1. Mg4GeSe5 (I4/m), +0.5% biaxial strain in the (001) plane: GGA-PBEsol calculated direct gap E$_g$,dir 1.329 eV
2. YSi$_2$TaSe$_8$ (No. 119): MS0 calculated direct gap E$_g$,dir 0.924 eV
3. SrC$_2$N$_2$Se$_2$ (No. 15), lattice fixed to that of CaC$_2$N$_2$Se$_2$: HSE calculated direct gap E$_g$,dir 4.315 eV
4. Cu2In2SO3 (Cm): HSE calculated direct gap E$_g$,dir 1.491 eV
5. Mg$_2$CdSe$_2$Te (No. 36), uniaxial [100] strain of -3%, laterally clamped: TASK calculated direct gap E$_g$,dir 3.705 eV
6. CuPbAsO$_4$ (No. 2), under biaxial strain of -0.75% in the (001) plane: HSE calculated direct gap E$_g$,dir 3.442 eV
7. Zn5S4Te (P3m1): HSE calculated direct gap E$_g$,dir 1.109 eV
8. stannite Cu$_2$HgGeS$_4$ (No. 121), under biaxial strain of -1% in the (110) plane: GAM calculated direct gap E$_g$,dir 0.321 eV [experimental value: unstrained Cu2HgGeS4 (high-temperature orthorhombic, Pmn21): band gap 1.6 eV]
9. BiRhI6 (C2): RS-DDH+SOC calculated direct gap E$_g$,dir 2.006 eV
10. Sc$_2$InN$_3$ (No. 15): DD-r2SCANH calculated direct gap E$_g$,dir 2.691 eV
11. Pb2Sn2Se2TeS (Cm), +1.6% uniaxial strain along [010]: rSCAN calculated direct gap E$_g$,dir 0.445 eV
12. zinc-blende ZnSe: PBEsol+D3(BJ) calculated direct gap E$_g$,dir 1.379 eV [experimental value: band gap 2.69 eV (bulk, UV-Vis absorption)]
13. Ba$_2$AlVO$_6$ (No. 225), lattice fixed to that of Sr$_2$AlVO$_6$: PBE0-1/3 calculated direct gap E$_g$,dir 4.365 eV
14. SnGe$_3$Si$_6$ (No. 119), uniaxial [110] strain of -3%, laterally clamped: LAK calculated direct gap E$_g$,dir 0.716 eV
15. In$_7$AlAs$_8$ (No. 160): PBE0-1/3 calculated direct gap E$_g$,dir 1.615 eV
16. RbAuH2 (R-3m): r2SCAN+D3(BJ) calculated direct gap E$_g$,dir 3.668 eV
17. magnesium orthostannate (No. 36), under 5 GPa: N12 calculated direct gap E$_g$,dir 3.106 eV
18. GeTe2 (P41212): r2SCAN50+SOC calculated direct gap E$_g$,dir 3.384 eV
19. In3Ga5P2As6 (R3m): HSE calculated direct gap E$_g$,dir 0.652 eV
20. Hg$_3$Zn$_5$S$_5$Se$_3$ (No. 156): sX-LDA calculated direct gap E$_g$,dir 0.481 eV
21. Zn2Mg2SeTe3 (R3m), +2% uniaxial strain along [11-20], other dimensions held: HSE calculated direct gap E$_g$,dir 2.286 eV, ΔE vs. the undeformed cell 2.686 meV/atom, uniaxial stress (tension positive) 1.435 GPa
22. chalcopyrite zinc tin nitride: ωB97X calculated direct gap E$_g$,dir 5.910 eV
23. CdLuAsS (No. 160): r²SCAN calculated direct gap E$_g$,dir 1.744 eV
24. LaPtAsO$_6$ (No. 149): HISS calculated direct gap E$_g$,dir 5.463 eV, G$_{Hill}$ 70.16 GPa, VRH Young's modulus 186.3 GPa, stiffness matrix element C11 320.9 GPa, stiffness matrix element C12 170.8 GPa, stiffness matrix element C13 116.9 GPa
25. Li$_2$MgZnN$_2$ (No. 160): r2SCANh calculated direct gap E$_g$,dir 2.631 eV
26. InGa2B2As5 (R3m): HISS+SOC calculated direct gap E$_g$,dir 0.434 eV, hole conductivity effective mass (directional harmonic mean) 0.188 m0
27. InGaSSe$_2$ (No. 160): HSE06+D3 calculated direct gap E$_g$,dir 1.531 eV
28. CuCd$_2$GaSe$_4$ (No. 82), biaxially strained by -3.6% in the (110) plane, cell otherwise fixed: HSE calculated direct gap E$_g$,dir 1.373 eV, ΔE vs. the undeformed cell 28.77 meV/atom, average in-plane stress (tensile positive) -5.435 GPa
29. MgCdH$_2$O$_2$F$_2$ (No. 6): LC-ωPBE calculated direct gap E$_g$,dir 10.52 eV
30. Sc$_4$Y$_3$N$_7$ (No. 160): GW (G₀W₀@r2SCAN) calculated direct gap E$_g$,dir 1.356 eV
31. copper(I) dicyanamide (No. 63), under biaxial strain of +1% in the (001) plane: HSE06+D3 calculated direct gap E$_g$,dir 4.144 eV
32. MgCd2ZnSO3 (Pm), -0.8% uniaxial strain along [010]: HSE calculated direct gap E$_g$,dir 1.641 eV, ΔE vs. the undeformed cell 0.282 meV/atom, uniaxial stress (tension positive) -0.719 GPa